{"compound": "cobalt interfacial diffusion at the coincidence-lattice interface of Cu(111) against Al-terminated Al2O3(0001) in its α phase", "system": "13:4 lattice match, 13.9° rotation, strains of -4.2% and -4.2% in Al2O3", "method": "RPBE", "remark": "the same calculation in r2SCAN missed its lab check; an idealized interface; the cell's two interfaces act on each other across the thin layer", "relative stability of substitutional Co (energy above the lowest-energy Co state there) [eV]": 0.00, "interstitial or interstitialcy Co defect energy, with the most stable Co state there as zero [eV]": 0.54}